Ba2CuNi(11-20) slab in R3m, rhombohedral, 4.3 Å film by HISS (remark: doubtful: it includes the strain energy of another functional's geometry) => surface energy 0.45 J/m²
Sc2SbSe in P-6m2, (11-20) surface, 9.8 Å film by DFT (r2SCAN) => mean distance to the nearest neighbour 2.751 Å, distance between the film's outermost nuclei 8.565 Å, shortest distance between two atoms 2.665 Å
ordered In0.25Al0.75P0.5As0.5(010) slab in Cm, monoclinic, 6.0 Å film by N12-SX => calculated smallest direct gap 1.014 eV
Ag2Cu7(110) slab in I4/mmm, tetragonal, 3.9 Å film by hybrid DFT (HSE06) => calculated band gap 0.00 eV
Ti3Pd5 in P4/mmm, Ni substituting for Ti (next to 9 Pd and 5 Ti), 1 in 12 by DFT (LDA) (remark: doubtful: it includes the strain energy of another functional's geometry) => substitution energy 0.90 eV
CaPt2In in P63/mmc by r2SCAN+SOC => volume 20.3 Å³ per atom
AsCu3S4 in P-43m, cubic, Sb atom occupying a S lattice site (Sb_S), 1 in 16 by PET-OMAD-S (machine-learned potential) (remark: doubtful: the cell isn't fully relaxed) => substitution energy 1.16 eV
Ru2Si in Pnma, orthorhombic, Ni atom occupying a Si lattice site (Ni_Si), 1 in 8 by DFT-PBEsol => density of states within about 0.4 eV of the Fermi level 0.882 states/eV per atom